- gaseous RuClBr, name: bromochlororuthenium: G0W0@ωB97X-D3(BJ)//ωB97X-D3(BJ) (remark: not checked against measurements) ionisation energy of occupied level 1, counted from the highest, degenerate levels grouped 10.0 eV, ionisation energy of occupied level 2, counted from the highest, degenerate levels grouped 10.3 eV, ionisation energy of occupied level 3, counted from the highest, degenerate levels grouped 10.4 eV, ionisation energy of occupied level 4, counted from the highest, degenerate levels grouped 10.9 eV, ionisation energy of occupied level 5, counted from the highest, degenerate levels grouped 11.6 eV, ionisation energy of occupied level 6, counted from the highest, degenerate levels grouped 11.8 eV
- gaseous IrOF2, name: difluorooxoiridium: G0W0@ωB97X-D3(BJ)//ωB97X-D3(BJ) (remark: not checked against measurements) ionisation energy of occupied level 1, counted from the highest, degenerate levels grouped 10.7 eV, ionisation energy of occupied level 2, counted from the highest, degenerate levels grouped 10.8 eV, ionisation energy of occupied level 3, counted from the highest, degenerate levels grouped 11.1 eV, ionisation energy of occupied level 4, counted from the highest, degenerate levels grouped 11.2 eV, ionisation energy of occupied level 5, counted from the highest, degenerate levels grouped 14.6 eV, ionisation energy of occupied level 6, counted from the highest, degenerate levels grouped 15.3 eV
- gaseous Rh(allyl)(CO), name: (allyl)(carbonyl)rhodium: G0W0@ωB97X-D3(BJ)//ωB97X-D3(BJ) (remark: not checked against measurements) ionisation energy of occupied level 1, counted from the highest, degenerate levels grouped 7.4 eV, ionisation energy of occupied level 2, counted from the highest, degenerate levels grouped 8.0 eV, ionisation energy of occupied level 3, counted from the highest, degenerate levels grouped 8.4 eV, ionisation energy of occupied level 4, counted from the highest, degenerate levels grouped 8.7 eV, ionisation energy of occupied level 5, counted from the highest, degenerate levels grouped 9.9 eV, ionisation energy of occupied level 6, counted from the highest, degenerate levels grouped 11.5 eV
- gaseous InMe2(OH2), name: aquadimethylindium: G0W0@ωB97X-D3(BJ)//ωB97X-D3(BJ) (remark: not checked against measurements) ionisation energy of occupied level 1, counted from the highest, degenerate levels grouped 6.5 eV, ionisation energy of occupied level 2, counted from the highest, degenerate levels grouped 8.7 eV, ionisation energy of occupied level 3, counted from the highest, degenerate levels grouped 9.2 eV, ionisation energy of occupied level 4, counted from the highest, degenerate levels grouped 11.3 eV, ionisation energy of occupied level 5, counted from the highest, degenerate levels grouped 11.9 eV, ionisation energy of occupied level 6, counted from the highest, degenerate levels grouped 13.3 eV
- gaseous CrS3, name: chromium trisulfide: G0W0@ωB97X-D3(BJ)//ωB97X-D3(BJ) (remark: not checked against measurements; spin-contaminated) ionisation energy of occupied level 1, counted from the highest, degenerate levels grouped 9.5 eV, ionisation energy of occupied level 2, counted from the highest, degenerate levels grouped 9.9 eV, ionisation energy of occupied level 3, counted from the highest, degenerate levels grouped 10.2 eV, ionisation energy of occupied level 4, counted from the highest, degenerate levels grouped 10.7 eV, ionisation energy of occupied level 5, counted from the highest, degenerate levels grouped 10.8 eV, ionisation energy of occupied level 6, counted from the highest, degenerate levels grouped 11.2 eV
- gaseous Cr(CO)4(OH2), name: aquatetracarbonylchromium: G0W0@ωB97X-D3(BJ)//ωB97X-D3(BJ) (remark: not checked against measurements) ionisation energy of occupied level 1, counted from the highest, degenerate levels grouped 7.3 eV, ionisation energy of occupied level 2, counted from the highest, degenerate levels grouped 7.5 eV, ionisation energy of occupied level 3, counted from the highest, degenerate levels grouped 13.4 eV, ionisation energy of occupied level 4, counted from the highest, degenerate levels grouped 13.5 eV, ionisation energy of occupied level 5, counted from the highest, degenerate levels grouped 14.5 eV, ionisation energy of occupied level 6, counted from the highest, degenerate levels grouped 14.9 eV
- gaseous Cu(nacnac)(SMe2), name: (dimethyl sulfide)(N,N'-dimethyl-2,4-pentanediiminato)copper: G0W0@ωB97X-D3(BJ)//ωB97X-D3(BJ) (remark: not checked against measurements) ionisation energy of occupied level 1, counted from the highest, degenerate levels grouped 6.4 eV, ionisation energy of occupied level 2, counted from the highest, degenerate levels grouped 6.6 eV, ionisation energy of occupied level 3, counted from the highest, degenerate levels grouped 7.4 eV, ionisation energy of occupied level 4, counted from the highest, degenerate levels grouped 7.8 eV, ionisation energy of occupied level 5, counted from the highest, degenerate levels grouped 7.9 eV, ionisation energy of occupied level 6, counted from the highest, degenerate levels grouped 8.1 eV
- gaseous GeI4, name: germanium tetraiodide: G0W0@ωB97X-D3(BJ)//ωB97X-D3(BJ) ionisation energy of occupied level 1, counted from the highest, degenerate levels grouped 9.8 eV, ionisation energy of occupied level 2, counted from the highest, degenerate levels grouped 10.2 eV, ionisation energy of occupied level 3, counted from the highest, degenerate levels grouped 10.7 eV, ionisation energy of occupied level 4, counted from the highest, degenerate levels grouped 12.5 eV, ionisation energy of occupied level 5, counted from the highest, degenerate levels grouped 16.7 eV
- gaseous SiCl3(OSiH3), name: trichloro(siloxy)silane: G0W0@ωB97X-D3(BJ)//ωB97X-D3(BJ) ionisation energy of occupied level 1, counted from the highest, degenerate levels grouped 12.0 eV, ionisation energy of occupied level 2, counted from the highest, degenerate levels grouped 12.1 eV, ionisation energy of occupied level 3, counted from the highest, degenerate levels grouped 12.6 eV, ionisation energy of occupied level 4, counted from the highest, degenerate levels grouped 13.1 eV, ionisation energy of occupied level 5, counted from the highest, degenerate levels grouped 14.2 eV, ionisation energy of occupied level 6, counted from the highest, degenerate levels grouped 15.6 eV
- gaseous Cr(C2H4)(CO)4, name: tetracarbonyl(ethylene)chromium: G0W0@ωB97X-D3(BJ)//ωB97X-D3(BJ) (remark: not checked against measurements) ionisation energy of occupied level 1, counted from the highest, degenerate levels grouped 7.7 eV, ionisation energy of occupied level 2, counted from the highest, degenerate levels grouped 7.8 eV, ionisation energy of occupied level 3, counted from the highest, degenerate levels grouped 8.3 eV, ionisation energy of occupied level 4, counted from the highest, degenerate levels grouped 11.1 eV, ionisation energy of occupied level 5, counted from the highest, degenerate levels grouped 13.6 eV, ionisation energy of occupied level 6, counted from the highest, degenerate levels grouped 13.9 eV
- gaseous SeH(SiMe3), name: hydrido(trimethylsilyl)selenium: G0W0@ωB97X-D3(BJ)//ωB97X-D3(BJ) ionisation energy of occupied level 1, counted from the highest, degenerate levels grouped 8.9 eV, ionisation energy of occupied level 2, counted from the highest, degenerate levels grouped 10.4 eV, ionisation energy of occupied level 3, counted from the highest, degenerate levels grouped 11.3 eV, ionisation energy of occupied level 4, counted from the highest, degenerate levels grouped 12.9 eV, ionisation energy of occupied level 5, counted from the highest, degenerate levels grouped 13.8 eV, ionisation energy of occupied level 6, counted from the highest, degenerate levels grouped 14.1 eV
- gaseous Si(iBu)F2, name: difluoro(isobutyl)silicon: G0W0@ωB97X-D3(BJ)//ωB97X-D3(BJ) (remark: not checked against measurements) ionisation energy of occupied level 1, counted from the highest, degenerate levels grouped 8.8 eV, ionisation energy of occupied level 2, counted from the highest, degenerate levels grouped 11.7 eV, ionisation energy of occupied level 3, counted from the highest, degenerate levels grouped 12.3 eV, ionisation energy of occupied level 4, counted from the highest, degenerate levels grouped 13.2 eV, ionisation energy of occupied level 5, counted from the highest, degenerate levels grouped 13.5 eV, ionisation energy of occupied level 6, counted from the highest, degenerate levels grouped 13.6 eV
- gaseous Ta(GeH3)Cl4, name: tetrachloro(germyl)tantalum: G0W0@ωB97X-D3(BJ)//ωB97X-D3(BJ) (remark: not checked against measurements) ionisation energy of occupied level 1, counted from the highest, degenerate levels grouped 9.6 eV, ionisation energy of occupied level 2, counted from the highest, degenerate levels grouped 11.5 eV, ionisation energy of occupied level 3, counted from the highest, degenerate levels grouped 11.6 eV, ionisation energy of occupied level 4, counted from the highest, degenerate levels grouped 11.9 eV, ionisation energy of occupied level 5, counted from the highest, degenerate levels grouped 12.2 eV, ionisation energy of occupied level 6, counted from the highest, degenerate levels grouped 12.3 eV
- gaseous NbCl5(PMe3), name: pentachloro(trimethylphosphine)niobium: G0W0@ωB97X-D3(BJ)//ωB97X-D3(BJ) (remark: not checked against measurements) ionisation energy of occupied level 1, counted from the highest, degenerate levels grouped 9.8 eV, ionisation energy of occupied level 2, counted from the highest, degenerate levels grouped 10.4 eV, ionisation energy of occupied level 3, counted from the highest, degenerate levels grouped 11.1 eV, ionisation energy of occupied level 4, counted from the highest, degenerate levels grouped 12.3 eV, ionisation energy of occupied level 5, counted from the highest, degenerate levels grouped 12.7 eV, ionisation energy of occupied level 6, counted from the highest, degenerate levels grouped 13.0 eV
- gaseous W(OMe)4, name: tetramethoxotungsten: G0W0@ωB97X-D3(BJ)//ωB97X-D3(BJ) (remark: not checked against measurements) ionisation energy of occupied level 1, counted from the highest, degenerate levels grouped 6.7 eV, ionisation energy of occupied level 2, counted from the highest, degenerate levels grouped 10.0 eV, ionisation energy of occupied level 3, counted from the highest, degenerate levels grouped 10.4 eV, ionisation energy of occupied level 4, counted from the highest, degenerate levels grouped 10.9 eV, ionisation energy of occupied level 5, counted from the highest, degenerate levels grouped 11.0 eV, ionisation energy of occupied level 6, counted from the highest, degenerate levels grouped 11.6 eV
- gaseous NI3, name: nitrogen triiodide: G0W0@ωB97X-D3(BJ)//ωB97X-D3(BJ) ionisation energy of occupied level 1, counted from the highest, degenerate levels grouped 9.0 eV, ionisation energy of occupied level 2, counted from the highest, degenerate levels grouped 9.4 eV, ionisation energy of occupied level 3, counted from the highest, degenerate levels grouped 9.8 eV, ionisation energy of occupied level 4, counted from the highest, degenerate levels grouped 10.8 eV, ionisation energy of occupied level 5, counted from the highest, degenerate levels grouped 13.1 eV, ionisation energy of occupied level 6, counted from the highest, degenerate levels grouped 14.2 eV
- gaseous AlCl3(AsH3), name: (arsine)trichloroaluminium: G0W0@ωB97X-D3(BJ)//ωB97X-D3(BJ) ionisation energy of occupied level 1, counted from the highest, degenerate levels grouped 11.2 eV
- gaseous MnOCl2, name: dichlorooxomanganese: G0W0@ωB97X-D3(BJ)//ωB97X-D3(BJ) (remark: not checked against measurements) ionisation energy of occupied level 1, counted from the highest, degenerate levels grouped 11.2 eV, ionisation energy of occupied level 2, counted from the highest, degenerate levels grouped 11.7 eV, ionisation energy of occupied level 3, counted from the highest, degenerate levels grouped 11.9 eV, ionisation energy of occupied level 4, counted from the highest, degenerate levels grouped 12.0 eV, ionisation energy of occupied level 5, counted from the highest, degenerate levels grouped 12.4 eV, ionisation energy of occupied level 6, counted from the highest, degenerate levels grouped 12.5 eV
- gaseous Si(vinyl)Cl3, name: trichloro(vinyl)silane: G0W0@ωB97X-D3(BJ)//ωB97X-D3(BJ) ionisation energy of occupied level 1, counted from the highest, degenerate levels grouped 11.0 eV, ionisation energy of occupied level 2, counted from the highest, degenerate levels grouped 11.8 eV, ionisation energy of occupied level 3, counted from the highest, degenerate levels grouped 11.8 eV, ionisation energy of occupied level 4, counted from the highest, degenerate levels grouped 12.2 eV, ionisation energy of occupied level 5, counted from the highest, degenerate levels grouped 12.9 eV, ionisation energy of occupied level 6, counted from the highest, degenerate levels grouped 13.5 eV
- gaseous LiH, name: lithium hydride: G0W0@ωB97X-D3(BJ)//ωB97X-D3(BJ) ionisation energy of occupied level 1, counted from the highest, degenerate levels grouped 7.9 eV
- gaseous AlH(OH), name: hydrido(hydroxo)aluminium: G0W0@ωB97X-D3(BJ)//ωB97X-D3(BJ) (remark: not checked against measurements) ionisation energy of occupied level 1, counted from the highest, degenerate levels grouped 8.2 eV, ionisation energy of occupied level 2, counted from the highest, degenerate levels grouped 12.1 eV, ionisation energy of occupied level 3, counted from the highest, degenerate levels grouped 12.3 eV, ionisation energy of occupied level 4, counted from the highest, degenerate levels grouped 12.8 eV, ionisation energy of occupied level 5, counted from the highest, degenerate levels grouped 12.9 eV, ionisation energy of occupied level 6, counted from the highest, degenerate levels grouped 13.5 eV
- gaseous SnH(NH2)3, name: triamidohydridotin: G0W0@ωB97X-D3(BJ)//ωB97X-D3(BJ) ionisation energy of occupied level 1, counted from the highest, degenerate levels grouped 9.3 eV
- gaseous WF5(OSiMe3), name: pentafluoro(trimethylsiloxo)tungsten: G0W0@ωB97X-D3(BJ)//ωB97X-D3(BJ) (remark: not checked against measurements) ionisation energy of occupied level 1, counted from the highest, degenerate levels grouped 11.7 eV, ionisation energy of occupied level 2, counted from the highest, degenerate levels grouped 13.6 eV, ionisation energy of occupied level 3, counted from the highest, degenerate levels grouped 14.1 eV, ionisation energy of occupied level 4, counted from the highest, degenerate levels grouped 14.3 eV, ionisation energy of occupied level 5, counted from the highest, degenerate levels grouped 14.5 eV, ionisation energy of occupied level 6, counted from the highest, degenerate levels grouped 14.5 eV
- gaseous Mo(iPr)Cl5, name: pentachloro(isopropyl)molybdenum: G0W0@ωB97X-D3(BJ)//ωB97X-D3(BJ) (remark: not checked against measurements) ionisation energy of occupied level 1, counted from the highest, degenerate levels grouped 9.6 eV, ionisation energy of occupied level 2, counted from the highest, degenerate levels grouped 10.3 eV, ionisation energy of occupied level 3, counted from the highest, degenerate levels grouped 10.5 eV, ionisation energy of occupied level 4, counted from the highest, degenerate levels grouped 10.9 eV, ionisation energy of occupied level 5, counted from the highest, degenerate levels grouped 11.2 eV, ionisation energy of occupied level 6, counted from the highest, degenerate levels grouped 11.9 eV